{"formula": "Si(111) with one Cl on each top Si atom", "case": "etch step F(g) → F (on the site's own Si), with none of the surface's bonds parted (the first reaction of F• near the Si-Si back bond of (*Si)3SiCl), surface unit cell of 1.15 nm²", "xc": "r²SCAN+rVV10", "remark": "its electronic state is in doubt; the etchant has already bound at the start; the saddle may be that of another motion", "Si-F separation at the saddle point (bond formed in the reaction) [Å]": 1.94, "minimum possible magnitude of the TS imaginary frequency [cm^-1]": 223}